Computed values

Crystal; Space group; Functional; Result
CrNaSeS; R3m; r2SCAN; "effective density of states in the valence band at 300 K 2.3e+20 cm⁻³; VB1–VB2 splitting in the spin channel of the VBM 0.00 eV; magnitude of the VBM offset between spin channels 0.04 eV"
intermetallic LaY₂Al₆; P6/mmm; r2SCAN; bulk elastic modulus 71 GPa